{"compound": "BaSn2Te2", "space_group": "P-3m1", "system": "(01-11) surface", "method": "r2SCAN+rVV10", "surface energy [J m⁻²]": 0.39}
{"compound": "ReMo5AuCa17O36", "space_group": "P1", "system": "(1 -1 2) face", "method": "DFT-r2SCAN", "surface energy [J m⁻²]": 0.96}
{"compound": "wurtzite magnesium selenide", "space_group": "P63mc", "system": "(10-10) face", "method": "DFT-r2SCAN", "surface energy [J m⁻²]": 0.50}
{"compound": "Ni7Ga intermetallic", "space_group": "Fm-3m", "system": "(1 1 1) face", "method": "DFT-r2SCAN", "surface energy [J m⁻²]": 1.94}
{"compound": "GdGa18B5N24", "space_group": "P1", "system": "(11-1) surface", "method": "DFT-r2SCAN", "surface energy [J m⁻²]": 1.50}
{"compound": "gallium ferrite", "space_group": "C2/m", "system": "(1 0 0) face", "method": "DFT-r2SCAN", "surface energy [J m⁻²]": 0.62}
{"compound": "zirconium manganese germanide ZrMnGe", "space_group": "P-62m", "system": "(11-21) face", "method": "DFT-r2SCAN", "surface energy [J m⁻²]": 1.72}
{"compound": "AlMgSbSe", "space_group": "R3m", "system": "(11-23) face", "method": "r2SCAN+rVV10", "remark": "may be polar", "surface energy [J m⁻²]": 0.86}
{"compound": "Li2H3IO6", "space_group": "P63", "system": "(10-11) face", "method": "r2SCAN+rVV10", "surface energy [J m⁻²]": 0.61}
{"compound": "N3H12MgZn4Ga2F15", "space_group": "C2", "system": "(1 0 -1) face", "method": "DFT-r2SCAN", "surface energy [J m⁻²]": 0.37}
{"compound": "yttrium fluorosulfide", "space_group": "P63/mmc", "system": "(10-10) face", "method": "r2SCAN+rVV10", "surface energy [J m⁻²]": 0.82}
{"compound": "Ta5CN4", "space_group": "R-3m", "system": "(10-11) face", "method": "DFT-r2SCAN", "surface energy [J m⁻²]": 2.92}
{"compound": "ThCs2Cl4F2", "space_group": "C2/m", "system": "(3 1 -1) face", "method": "r2SCAN+rVV10", "surface energy [J m⁻²]": 0.23}
{"compound": "Fe12CN2", "space_group": "C2/c", "system": "(1 1 -2) face", "method": "DFT-r2SCAN", "surface energy [J m⁻²]": 2.15}
{"compound": "Sr10O25As6", "space_group": "P-6", "system": "(10-10) face", "method": "DFT-r2SCAN", "surface energy [J m⁻²]": 0.77}
{"compound": "Ti16WRu15", "space_group": "Fm-3m", "system": "(111) surface", "method": "DFT-r2SCAN", "surface energy [J m⁻²]": 3.03}